NbNiGe in Pnma, (210) surface, no spin by DFT (r2SCAN) → surface formation energy 2.0 J m⁻²
LiMgAs in F-43m, (211) surface by DFT (r2SCAN) → surface formation energy 0.9 J m⁻²
Ca3BiP in Pm-3m, (1 0 0) surface by r2SCAN+rVV10 (remark: may be polar) → surface formation energy 0.7 J m⁻²
Ti3GeO8 in C222, (011) surface by DFT (r2SCAN) → surface formation energy 1.0 J m⁻²
Nb4FeP in P4/nbm, (1 0 1) surface by DFT (r2SCAN) → surface formation energy 2.6 J m⁻²
Tm2Mn12InSn11 in P-6m2, (10-11) surface by DFT (r2SCAN) → surface formation energy 0.9 J m⁻²
wurtzite boron phosphide in P6_3mc, (11-20) surface by DFT (r2SCAN) → surface formation energy 1.7 J m⁻²
ScNi4Au in F-43m, (1 1 0) surface by DFT (r2SCAN) → surface formation energy 2.0 J m⁻²